Calculated properties

Crystal	Symmetry	System	Functional	Remark	Result
bare RuAl(110)	-	ordered monolayer of the carboxylic acid C12H22O2 (R-COOH → RCOO* + ½ H2, R = undec-10-enyl), 5.32 molecules per nm², 2 per cell	r2SCAN+rVV10 on rev-vdW-DF2 geometries	this kind of calculation missed its lab check; r2SCAN+rVV10's magnetism here may be an artefact; such changes were mostly too negative	work function shift ΔΦ on coating -1.23 eV
aminated monoclinic HfO2(001), with 3.8 bridging NH2 and 3.8 bridging OH per nm², then modified (added HF: 0.9 per nm²)	-	recoil ejection of Hf(NH3) from the surface, kick along the outward normal to the group Hf(NH3) as a whole, which has 5 Hf-O and 1 Hf-F bonds to the surface and whose Hf lies 2.72 Å below the highest atom, 1.06 nm² cell at 0 K, one trajectory after a recoil of 19.27 eV, the departing fragment being the kicked atoms with any ligands that hung on them, less any that have broken away	r2SCAN molecular dynamics	may be off, as the trajectory didn't conserve energy well	M_frag (atomic spheres) at 412.73 fs 0.00 μB; M_frag (atomic spheres) at 442.15 fs 0.00 μB
Ni-decorated Σ9 (114)[1-10] symmetric tilt grain boundary in fcc Cu	-	occupying Cu lattice sites, 3.69 solutes per nm²	PBEsol + Landauer transport	the same calculation in r2SCAN missed its lab check on pure metals' clean boundaries; a lower structure may exist; the solute hardly binds there; the solute's site lies off the boundary plane; may not be converged	change in specific resistance relative to the clean grain boundary 0.041 fΩ m²; Sharvin-corrected specific resistance 0.159 fΩ m²; 1 − T̄ (T̄ = mean electron transmission probability) 15.3 %; specific Landauer conductance (per unit area) 0.9624 ×10¹⁵ S/m²
gaseous Cr(CO)4(NH3)⁺	-	quartet, cation of: amminetetracarbonylchromium	r2SCAN-D4//ωB97X-D3(BJ)	a ground state's spin is unsure	doublet-state electronic energy with respect to the quartet state -0.01 eV
reaction Co(iPr-amd)2(g) + 6 HCHO(g) → Co(s) + 6 C2H2(g) + 4 HCN(g) + 6 CO(g) + 15 H2(g)	-	iPr-amd: N,N'-diisopropylacetamidinate	optB88-vdW//rev-vdW-DF2	this method missed its lab check, putting depositions too far uphill	ΔE_el for the reaction 26.29 eV; reaction free energy ΔG(T = 200 °C, p_i = 1 bar for each gas) 6.21 eV; reaction free energy ΔG(T = 300 °C, p_i = 1 bar for each gas) 2.84 eV; reaction free energy ΔG(T = 400 °C, p_i = 1 bar for each gas) -0.58 eV
a single Ta adatom at an A step (with a square microfacet) of Re(0001)	-	-	transition-state theory on PBEsol with r2SCAN+rVV10's prefactor	the same calculation in r2SCAN+rVV10 missed its lab check on barriers	per-path rate constant for interlayer hopping down the step at 25 °C 2.2e-07 s⁻¹; per-path rate constant for interlayer hopping down the step at 100 °C 0.0014 s⁻¹; per-path rate constant for interlayer hopping down the step at 250 °C 32 s⁻¹; per-path rate constant for interlayer hopping down the step at 400 °C 8400 s⁻¹
alpha-Al2O3	R-3c	C on O's site next to Ge on Al's site, charge +1, spin 1, about C1 symmetry, nucleus: Al with 5 O at 1.82 to 2.04 Å and 1 C at 2.11 Å, 2.11 Å from the atom with the most spin	PBEsol on HSE06 geometries	the isotropic part lacks core polarization	isotropic ²⁷Al HFCC 18.8 MHz; ²⁷Al anisotropic hyperfine constant b (A∥ = a + 2b) 4.13 MHz
aqueous cleavage of the Si-O bond of Si-OH at a corner of the cage Si4O6, whose other corners bear H (a cluster model of SiO2) by HF	-	3 additional explicit water molecules, 1 M etchant, associative mechanism	PBE0-D3(BJ)/SMD//B3LYP-D4	this method missed its lab check	ΔG‡ for Si-O bond cleavage via TS3 measured from the separated reactants at 25 °C 43.0 kJ/mol